When an O atom (bonded to 1 Ga and 3 Zn; to 1 Ga and 2 Zn without the defect; 3.75 Å from the defect) at an O vacancy (charge +2; the missing O was bonded to 1 In, 1 Ga and 1 Zn; nearest metals Zn at 2.2 Å, Ga at 2.5 Å, In at 2.7 Å, Ga at 3.2 Å and In at 3.4 Å) in a-InGaZnO4 (cooling rate 3 K/ps) is calculated with DFT (r2SCAN) (remark: such values missed their lab check; a learned potential made the glass), the quadrupole coupling C_Q of ¹⁷O is 4.38 MHz and the field-gradient asymmetry η is 0.52.